Calculations on L10 PdPt with EAM (force field) yield an elastic-constant Debye temperature TD of 266.5 K.

With GFN1-xTB (tight binding), we obtain for AlAsGaIn2P3 in Cm an elastic-constant Debye temperature TD of 299.1 K.

With PET-MAD-S 1.6 (machine-learned potential), we obtain for ZrSnGeSi3N8 in R3m an elastic-constant Debye temperature TD of 763.1 K.

Calculations on Li2TaNbO6 in R-3 with DFT-PBEsol yield an elastic-constant Debye temperature TD of 609.0 K.

Calculations on MnReSb8 in P1 with MACE-MPA-0 (machine-learned potential) yield an elastic-constant Debye temperature TD of 211.5 K.

Calculations on Cd2SeTe in P-4m2 with revPBE+D3(BJ) yield an elastic-constant Debye temperature TD of 156.0 K.

Calculations on MgSb2O6 in P42/mnm with DFT (r2SCAN) (remark: doubtful) yield an elastic-constant Debye temperature TD of 625.8 K.

Calculations on HfZrS2O2 in Cmmm with SevenNet-0 (machine-learned potential) yield an elastic-constant Debye temperature TD of 375.6 K.

Calculations on CdMg3O4 in Amm2 with MACE-MPA-0 (machine-learned potential) yield an elastic-constant Debye temperature TD of 401.0 K.

With DFT-PBE, we obtain for BaO6SrZr2 in Fm-3m an elastic-constant Debye temperature TD of 542.2 K.

Calculations on Al2F9Ga in P-3m1 with SevenNet-0 (machine-learned potential) yield an elastic-constant Debye temperature TD of 628.2 K.

Calculations on Pb4SSe3 in Pm-3m with DFT-PBEsol yield an elastic-constant Debye temperature TD of 209.0 K.

Calculations on Al6As3P2Sb in Cm with PET-OMat-S+D3(BJ) (machine-learned potential) yield an elastic-constant Debye temperature TD of 389.6 K.

With PET-OMat-S (machine-learned potential), we obtain for Bi2NbO8V in I-4m2 an elastic-constant Debye temperature TD of 311.8 K.

Calculations on CoIr3W2 in R-3m with PET-OMat-S (machine-learned potential) (remark: not the ground state) yield an elastic-constant Debye temperature TD of 397.2 K.

With MACE-MPA-0 (machine-learned potential), we obtain for BiSb3Sn2Te8 in Pm an elastic-constant Debye temperature TD of 122.3 K.

With DFT (r2SCAN), we obtain for As4In6PSb in Cm an elastic-constant Debye temperature TD of 244.2 K.

With PET-OMat-S (machine-learned potential), we obtain for NbTa3Se8 in C2/m an elastic-constant Debye temperature TD of 303.1 K.

With DFT-PBEsol, we obtain for Al2BGaNP3 in Amm2 (remark: doubtful) an elastic-constant Debye temperature TD of 617.0 K.

Calculations on AlInP2 in Cm with DFT (r2SCAN) yield an elastic-constant Debye temperature TD of 394.4 K.

Calculations on Al2Ga3InSb6 in Cm with DFT-PBEsol yield an elastic-constant Debye temperature TD of 247.7 K.

With MACE-MPA-0 (machine-learned potential), we obtain for O5SbTa in Cc an elastic-constant Debye temperature TD of 469.7 K.

With PET-OMAD-S (machine-learned potential), we obtain for CuAu-ordered GaInSb2 in P-4m2 an elastic-constant Debye temperature TD of 211.2 K.

With SevenNet-0 (machine-learned potential), we obtain for Al3Hf4Zr in P-6m2 an elastic-constant Debye temperature TD of 201.3 K.